compound  space group  case  method  density of states within about 0.4 eV of the Fermi energy [states/eV per atom]
Ga2AlPSb2  P3m1  neutral Al vacancy, 24-atom cell  DFT-PBEsol  0.281